1. Hf–O bond scission in Hf(OH)3-OHf(OH)3, a molecular model of HfO2, via acidic hydrolysis with H3O⁺ in water, hydrolysis in 1 M etchant with 4 extra explicit solvent waters: r²SCAN-D4/SMD//B3LYP-D4 (remark: this method missed its lab check; the metal has fewer neighbors than in many solids, so may react far more easily than its film; the metal may hold too few waters; ωB97M-V's barriers on metals are below measured ones; forms with a further bridge, which can be much lower, were left out) Gibbs energy barrier at 25 °C (largest rise from the reactants or any minimum reached first) 53.1 kJ/mol, log10 of the Eyring rate per bond in s⁻¹ (25 °C, 1 mol/L of etchant) 3.5
2. NiSi2 [Fm-3m], free-standing 1.24 nm thick (111) film, 12 atomic layers, both faces Si-terminated and cut 0.78 Å above the next Ni layer, with 8 N atoms/nm² adsorbed in an ordered layer on the top face, 300 K, current along [1-21]: DFT-r2SCAN (remark: not checked against measurements; the adsorbed layer is unstable against desorbing as molecules) ballistic conductance per width (Fermi level shifted by -0.2 eV) 7.19 G₀/nm, ballistic conductance per width (Fermi level shifted by -0.1 eV) 6.95 G₀/nm, ballistic conductance per width (Fermi level shifted by +0.1 eV) 6.72 G₀/nm, ballistic conductance per width (Fermi level shifted by +0.2 eV) 7.18 G₀/nm
3. monoclinic HfO2 [P21/c], C on O's site next to W on Hf's site, charge -1, spin 1/2, on the O site with 4 Hf at a mean 2.20 Å, about C1 symmetry, nucleus: Hf with 6 O at 2.04 to 2.27 Å and 1 C at 2.26 Å, 3.24 Å from the atom with the most spin: DD-PBE0 on HSE06 geometries (remark: hardly checked against measurements for such a metal; the isotropic part lacks core polarization) isotropic ¹⁷⁷Hf hyperfine coupling a -13.0 MHz, axial ¹⁷⁷Hf hyperfine coupling b (A∥ = a + 2b) -1.06 MHz
4. AlHI2/NiAl(100) (Al-terminated): optB88-vdW//rev-vdW-DF2 (remark: the same calculation in rev-vdW-DF2 missed its lab check on binding energies) harmonic free energy of adsorption at 10 Pa (200 °C) -1.63 eV, harmonic free energy of adsorption at 10 Pa (300 °C) -1.37 eV, harmonic free energy of adsorption at 10 Pa (400 °C) -1.10 eV